Simulation summary

At the r²SCAN level, Co4PdNi (P-6m2) shows a near-Fermi-level density of states (DOS, window half-width ≈ 0.2 eV) of 0.597 states/eV per atom, a spin polarization P close to the Fermi level of -54.09 %, a G_VRH of 99.45 GPa, a Hill-averaged Young's modulus of 258.1 GPa, a c11 of 360.9 GPa and a c12 of 154.9 GPa.

According to WC, a neutral Sn vacancy in Y2AgSn (P4/mmm) (32-atom host supercell, chemical potentials taken from the elemental phases) (remark: doubtful: it includes the strain energy of another functional's geometry) has a defect formation enthalpy ΔHf of 2.62 eV.

According to GGA-PBEsol, the (11-20) face of HfZrBiSb (P-3m1) (film thickness 4.1 Å) has a surface formation energy of 0.89 J/m².

According to HSE, a neutral Se vacancy in WSeTe (Pmmn) (24-atom host supercell, chemical potentials taken from the elemental phases) (remark: doubtful: it includes the strain energy of another functional's geometry) has a defect formation enthalpy ΔHf of 3.31 eV.

According to PET-OMat-S (machine-learned potential), In2GaSb3 (Imm2) has a K0 of 38 GPa.

According to GGA-PBEsol, the (100) surface of SrCa2Pd2 (P4/mbm) (11.8 Å film) has a calculated energy band gap of 0.00 eV.

At the r²SCAN level, a neutral Co vacancy (8-fold site) in Fe3Co2Ga3 (R3m) (48-atom host supercell, chemical potentials taken from the elemental phases) (remark: doubtful) shows a defect formation enthalpy ΔHf of 0.84 eV.

At the mBEEF level, the (010) face of Ga2BP3 (Cm) (film thickness 16.3 Å) shows an ionization energy of 5.60 eV.

According to PET-OMat-S (machine-learned potential), SrSc4Zn5 (P4/mmm) has a heat of formation of -0.31 eV/atom.

According to r²SCAN+D3(BJ), MgBi2Te4 (R-3m) has a heat of formation of -0.48 eV/atom.

According to r²SCAN+SOC, a neutral Sn-on-Se antisite defect (next to 3 In and 1 Mg) in MgSnIn4Se8 (R3m) (28-atom host supercell, chemical potentials taken from the elemental phases) (remark: doubtful: it includes the strain energy of another functional's geometry) has a defect formation enthalpy ΔHf of 2.58 eV.

According to r²SCAN, the (100) face of PdAl3 (Pnma) (film thickness 13.4 Å) (remark: doubtful) has a near-Fermi-level density of states (DOS, window half-width ≈ 0.2 eV) of 0.321 states/eV per atom.